DFT results

Task: estimate the DFT-HSE06 result for Ga on As's site near the interface of pseudomorphic Al0.25Ga0.75As on GaAs(001) (at a depth of 4.9 Å in the Al0.25Ga0.75As from interface 1, with 1 Al + 3 Ga as nearest neighbors) (remark: one site in one model; this method missed its lab check).
Answer: position of the vertical -1 → -2 level above the top of the valence band of GaAs 1.00 eV, reorganization energy in the final charge state, q = -1 → -2 0.25 eV, position of the vertical -2 → -1 level above the top of the valence band of GaAs 0.53 eV, reorganization energy in the final charge state, q = -2 → -1 0.22 eV and mass-weighted structural difference between the equilibrium geometries in charge states -1 and -2 2.5 amu^½ Å

Task: estimate the DFT-HSE06 result for a threefold-coordinated Ga with a dangling bond, bonded to two As and one O, near the interface of Al2O3 on the Ga-terminated GaAs(001) surface (0.7 Å into the GaAs from interface 1, its upper cation-terminated (001) face against Al2O3) (remark: one site in one model; a metastable level; this method failed its lab check on Si and SiC; includes rebonding).
Answer: position of the vertical 0 → -1 level above the top of the valence band of GaAs 1.77 eV, reorganization energy in the final charge state, q = 0 → -1 0.65 eV, position of the vertical -1 → 0 level above the top of the valence band of GaAs 0.15 eV, reorganization energy in the final charge state, q = -1 → 0 0.97 eV and mass-weighted structural difference between the equilibrium geometries in charge states 0 and -1 11.2 amu^½ Å